Relaxed structures from a DFT study of HCl adsorbed on Ni-terminated δ-Ni2Si(100) (axes b < a < c) precovered with 15.3 Si per nm²

They can include metastable forms and reference structures, such as a clean host or a free molecule. Learned potentials proposed many of the starting structures, and made any amorphous part.

A slab (ClHNi48Si40), relaxed in rev-vdW-DF2 with the first 32 atoms held:
90
Lattice="10.2355 0 0 -0.551 10.2207 0 0 0 25" pbc="T T F"
Ni 0.311 1.679 6
Ni 7.85 4.234 6
Ni 5.154 6.789 6
Ni 2.457 9.344 6
Ni 4.737 0.949 6.646
Ni 2.041 3.504 6.646
Ni 9.58 6.059 6.646
Ni 6.883 8.614 6.646
Si 9.008 0.055 6.872
Si 6.311 2.61 6.872
Si 3.615 5.165 6.872
Si 0.918 7.72 6.872
Si 2.542 1.332 7.232
Si -0.155 3.887 7.232
Si 7.384 6.443 7.232
Si 4.687 8.998 7.232
Ni 8.507 2.226 7.459
Ni 5.81 4.782 7.459
Ni 3.114 7.337 7.459
Ni 0.417 9.892 7.459
Ni 6.777 0.401 8.104
Ni 4.081 2.956 8.104
Ni 1.384 5.511 8.104
Ni 8.923 8.067 8.104
Ni 0.762 2.154 8.508
Ni 8.3 4.709 8.508
Ni 5.604 7.264 8.508
Ni 2.907 9.819 8.508
Ni 9.268 0.329 9.154
Ni 6.571 2.884 9.154
Ni 3.874 5.439 9.154
Ni 1.178 7.994 9.154
Si 5.002 1.229 9.314
Si 2.302 3.787 9.29
Si 9.85 6.345 9.33
Si 7.151 8.89 9.284
Si 8.78 2.482 9.726
Si 6.052 5.069 9.723
Si 3.362 7.625 9.7
Si 0.693 10.157 9.696
Ni 2.799 1.604 9.901
Ni 0.111 4.17 9.898
Ni 7.653 6.724 9.899
Ni 4.943 9.269 9.9
Ni 7.254 0.859 10.615
Ni 4.513 3.462 10.62
Ni 1.875 6.067 10.687
Ni 9.456 8.588 10.69
Ni 7.803 4.189 10.991
Ni 0.246 1.516 11.135
Ni 4.997 6.708 11.137
Ni 2.292 9.171 11.229
Ni 1.983 3.48 11.546
Ni 6.859 8.555 11.534
Ni 4.662 0.87 11.589
Ni 9.503 5.979 11.585
Si 6.212 2.504 11.908
Si 2.45 1.29 12.119
Si 10.005 3.788 12.117
Si 3.527 5.082 12.075
Si 7.284 6.36 12.117
Si 0.798 7.594 12.149
Si 4.655 8.907 12.119
Si 8.38 10.184 12.068
Ni 8.403 2.254 12.479
Ni 5.842 4.673 12.498
Ni 3.163 7.285 12.867
Ni 0.363 9.935 12.882
Ni 6.727 0.26 13.092
Ni 3.947 2.886 13.098
Ni 1.215 5.37 13.1
Ni 8.773 7.898 13.089
Si 2.483 9.366 13.675
Si 5.094 6.537 13.849
Si 0.058 1.602 13.857
Si 4.663 0.851 14.145
Si 1.8 3.297 14.111
Si 6.682 8.368 14.136
Si 7.529 3.888 14.158
Si 9.218 5.684 14.183
Si 1.858 6.989 14.71
Si 0.127 8.609 14.708
Si 8.082 1.631 14.76
Si 5.262 4.347 14.787
Si 6.491 0.017 15.52
Si 3.726 2.67 15.484
Si 0.905 5.011 15.572
Si 8.45 7.553 15.576
H 2.474 1.178 16.654
Cl 1.646 0.231 17.126

A slab (ClHNi48Si40), relaxed in rev-vdW-DF2 with the first 32 atoms held:
90
Lattice="10.2355 0 0 -0.551 10.2207 0 0 0 25" pbc="T T F"
Ni 0.311 1.679 6
Ni 7.85 4.234 6
Ni 5.154 6.789 6
Ni 2.457 9.344 6
Ni 4.737 0.949 6.646
Ni 2.041 3.504 6.646
Ni 9.58 6.059 6.646
Ni 6.883 8.614 6.646
Si 9.008 0.055 6.872
Si 6.311 2.61 6.872
Si 3.615 5.165 6.872
Si 0.918 7.72 6.872
Si 2.542 1.332 7.232
Si -0.155 3.887 7.232
Si 7.384 6.443 7.232
Si 4.687 8.998 7.232
Ni 8.507 2.226 7.459
Ni 5.81 4.782 7.459
Ni 3.114 7.337 7.459
Ni 0.417 9.892 7.459
Ni 6.777 0.401 8.104
Ni 4.081 2.956 8.104
Ni 1.384 5.511 8.104
Ni 8.923 8.067 8.104
Ni 0.762 2.154 8.508
Ni 8.3 4.709 8.508
Ni 5.604 7.264 8.508
Ni 2.907 9.819 8.508
Ni 9.268 0.329 9.154
Ni 6.571 2.884 9.154
Ni 3.874 5.439 9.154
Ni 1.178 7.994 9.154
Si 5.002 1.228 9.309
Si 2.301 3.787 9.285
Si 9.852 6.346 9.339
Si 7.15 8.889 9.28
Si 8.781 2.482 9.728
Si 6.051 5.069 9.727
Si 3.361 7.626 9.699
Si 0.694 10.154 9.698
Ni 2.798 1.603 9.899
Ni 0.111 4.173 9.898
Ni 7.655 6.723 9.898
Ni 4.941 9.267 9.899
Ni 7.25 0.857 10.61
Ni 4.511 3.457 10.613
Ni 1.871 6.077 10.693
Ni 9.463 8.582 10.691
Ni 7.809 4.192 10.991
Ni 0.25 1.515 11.133
Ni 4.994 6.715 11.136
Ni 2.29 9.166 11.236
Ni 1.986 3.478 11.538
Ni 6.857 8.558 11.528
Ni 4.662 0.87 11.581
Ni 9.502 5.979 11.604
Si 6.21 2.504 11.908
Si 2.456 1.292 12.118
Si 10.008 3.782 12.114
Si 3.527 5.082 12.07
Si 7.281 6.367 12.116
Si 4.652 8.908 12.12
Si 8.379 10.183 12.063
Si 0.796 7.593 12.177
Ni 8.403 2.246 12.464
Ni 5.84 4.678 12.474
Ni 3.162 7.286 12.869
Ni 0.365 9.941 12.871
Ni 6.717 0.261 13.087
Ni 3.951 2.886 13.093
Ni 1.228 5.347 13.1
Ni 8.761 7.915 13.09
Si 2.482 9.372 13.684
Si 0.052 1.607 13.847
Si 5.093 6.53 13.849
Si 1.813 3.275 14.125
Si 6.675 8.369 14.138
Si 4.658 0.86 14.162
Si 7.512 3.883 14.159
Si 9.208 5.676 14.154
Si 8.071 1.628 14.744
Si 1.848 6.994 14.7
Si 0.121 8.606 14.697
Si 5.235 4.322 14.757
Si 6.493 0.017 15.521
Si 3.711 2.648 15.522
Si 0.912 5.014 15.544
Si 8.447 7.534 15.568
H 9.412 4.36 17.106
Cl 8.336 4.01 17.785

A slab (ClHNi48Si40), relaxed in rev-vdW-DF2 with the first 32 atoms held:
90
Lattice="10.2355 0 0 -0.551 10.2207 0 0 0 25" pbc="T T F"
Ni 0.311 1.679 6
Ni 7.85 4.234 6
Ni 5.154 6.789 6
Ni 2.457 9.344 6
Ni 4.737 0.949 6.646
Ni 2.041 3.504 6.646
Ni 9.58 6.059 6.646
Ni 6.883 8.614 6.646
Si 9.008 0.055 6.872
Si 6.311 2.61 6.872
Si 3.615 5.165 6.872
Si 0.918 7.72 6.872
Si 2.542 1.332 7.232
Si -0.155 3.887 7.232
Si 7.384 6.443 7.232
Si 4.687 8.998 7.232
Ni 8.507 2.226 7.459
Ni 5.81 4.782 7.459
Ni 3.114 7.337 7.459
Ni 0.417 9.892 7.459
Ni 6.777 0.401 8.104
Ni 4.081 2.956 8.104
Ni 1.384 5.511 8.104
Ni 8.923 8.067 8.104
Ni 0.762 2.154 8.508
Ni 8.3 4.709 8.508
Ni 5.604 7.264 8.508
Ni 2.907 9.819 8.508
Ni 9.268 0.329 9.154
Ni 6.571 2.884 9.154
Ni 3.874 5.439 9.154
Ni 1.178 7.994 9.154
Si 5.003 1.228 9.314
Si 2.302 3.786 9.284
Si 9.85 6.345 9.33
Si 7.152 8.89 9.29
Si 8.781 2.483 9.724
Si 6.051 5.068 9.727
Si 3.364 7.627 9.696
Si 0.691 10.156 9.7
Ni 2.799 1.602 9.9
Ni 0.112 4.172 9.899
Ni 7.652 6.724 9.898
Ni 4.945 9.27 9.901
Ni 7.259 0.86 10.62
Ni 4.512 3.457 10.615
Ni 1.876 6.072 10.69
Ni 9.452 8.587 10.687
Ni 7.809 4.185 10.991
Ni 0.239 1.518 11.137
Ni 4.995 6.715 11.135
Ni 2.293 9.171 11.229
Ni 1.983 3.477 11.534
Ni 6.862 8.555 11.546
Ni 4.663 0.87 11.59
Ni 9.504 5.979 11.585
Si 6.211 2.505 11.907
Si 2.453 1.295 12.119
Si 10.004 3.783 12.118
Si 3.528 5.084 12.068
Si 7.289 6.362 12.117
Si 0.799 7.595 12.149
Si 4.651 8.904 12.119
Si 8.379 10.184 12.075
Ni 8.397 2.252 12.497
Ni 5.843 4.68 12.479
Ni 3.159 7.286 12.882
Ni 0.364 9.939 12.868
Ni 6.714 0.264 13.098
Ni 3.943 2.9 13.092
Ni 1.225 5.353 13.089
Ni 8.791 7.89 13.1
Si 2.478 9.372 13.674
Si 0.063 1.606 13.849
Si 5.091 6.532 13.858
Si 4.644 0.87 14.145
Si 1.806 3.29 14.136
Si 6.69 8.363 14.112
Si 7.522 3.895 14.158
Si 9.225 5.678 14.183
Si 1.85 6.978 14.709
Si 0.138 8.62 14.71
Si 8.103 1.656 14.786
Si 5.238 4.325 14.759
Si 6.511 0.032 15.484
Si 3.712 2.65 15.52
Si 0.896 5.012 15.575
Si 8.45 7.561 15.572
H 4.541 8.928 16.653
Cl 3.64 8.05 17.128

A slab (ClHNi48Si40), relaxed in rev-vdW-DF2 with the first 32 atoms held:
90
Lattice="10.2355 0 0 -0.551 10.2207 0 0 0 25" pbc="T T F"
Ni 0.311 1.679 6
Ni 7.85 4.234 6
Ni 5.154 6.789 6
Ni 2.457 9.344 6
Ni 4.737 0.949 6.646
Ni 2.041 3.504 6.646
Ni 9.58 6.059 6.646
Ni 6.883 8.614 6.646
Si 9.008 0.055 6.872
Si 6.311 2.61 6.872
Si 3.615 5.165 6.872
Si 0.918 7.72 6.872
Si 2.542 1.332 7.232
Si -0.155 3.887 7.232
Si 7.384 6.443 7.232
Si 4.687 8.998 7.232
Ni 8.507 2.226 7.459
Ni 5.81 4.782 7.459
Ni 3.114 7.337 7.459
Ni 0.417 9.892 7.459
Ni 6.777 0.401 8.104
Ni 4.081 2.956 8.104
Ni 1.384 5.511 8.104
Ni 8.923 8.067 8.104
Ni 0.762 2.154 8.508
Ni 8.3 4.709 8.508
Ni 5.604 7.264 8.508
Ni 2.907 9.819 8.508
Ni 9.268 0.329 9.154
Ni 6.571 2.884 9.154
Ni 3.874 5.439 9.154
Ni 1.178 7.994 9.154
Si 5.002 1.228 9.313
Si 2.301 3.786 9.283
Si 9.851 6.346 9.335
Si 7.151 8.89 9.286
Si 8.781 2.483 9.726
Si 6.051 5.069 9.726
Si 3.362 7.626 9.698
Si 0.692 10.155 9.7
Ni 2.799 1.601 9.9
Ni 0.112 4.173 9.897
Ni 7.653 6.724 9.898
Ni 4.943 9.268 9.901
Ni 7.255 0.858 10.615
Ni 4.512 3.457 10.614
Ni 1.873 6.076 10.691
Ni 9.456 8.584 10.69
Ni 7.81 4.191 10.988
Ni 0.245 1.517 11.134
Ni 4.997 6.716 11.135
Ni 2.292 9.169 11.233
Ni 1.987 3.476 11.533
Ni 6.859 8.558 11.538
Ni 4.664 0.869 11.587
Ni 9.503 5.98 11.597
Si 6.211 2.504 11.904
Si 2.456 1.293 12.12
Si 10.008 3.782 12.113
Si 3.53 5.082 12.066
Si 7.284 6.366 12.117
Si 4.653 8.907 12.121
Si 8.378 10.184 12.069
Si 0.795 7.594 12.163
Ni 8.401 2.252 12.476
Ni 5.844 4.678 12.477
Ni 3.163 7.286 12.872
Ni 0.365 9.94 12.864
Ni 6.717 0.266 13.095
Ni 3.95 2.889 13.094
Ni 1.23 5.343 13.089
Ni 8.771 7.902 13.1
Si 2.479 9.369 13.684
Si 0.058 1.607 13.844
Si 5.092 6.533 13.853
Si 1.807 3.283 14.129
Si 6.676 8.371 14.134
Si 4.653 0.859 14.166
Si 7.518 3.886 14.153
Si 9.216 5.672 14.172
Si 1.824 6.981 14.677
Si 0.124 8.625 14.706
Si 8.084 1.634 14.755
Si 5.235 4.323 14.754
Si 6.5 0.022 15.52
Si 3.708 2.649 15.519
Si 0.891 5.008 15.565
Si 8.447 7.547 15.569
Cl 3.924 7.709 17.29
H 3.215 6.644 17.505
